First-principles data

PtSi₂ (Fm3̄m, cubic) was studied in r2SCAN, where its second-order elastic constant C11 equals 189 GPa, its second-order elastic constant C12 equals 158 GPa and its second-order elastic constant C44 equals 28.4 GPa.

Within r2SCAN, ZrTa₈Nb₂ (C2/m, monoclinic) is found to have a second-order elastic constant C11 of 240 GPa, a second-order elastic constant C12 of 149 GPa, a second-order elastic constant C13 of 147 GPa, a second-order elastic constant C22 of 240 GPa, a second-order elastic constant C23 of 147 GPa and a second-order elastic constant C33 of 239 GPa.

Within r²SCAN+rVV10, C4H8ErNO8 (P21) is found to have a second-order elastic constant C46 of 6.9 GPa.

MgPtGa5 (P4/mmm) was studied in r2SCAN, where its second-order elastic constant C11 equals 128 GPa, its second-order elastic constant C12 equals 47.6 GPa, its second-order elastic constant C13 equals 78.0 GPa, its second-order elastic constant C33 equals 89.6 GPa, its second-order elastic constant C44 equals 11.8 GPa and its second-order elastic constant C66 equals 8.1 GPa.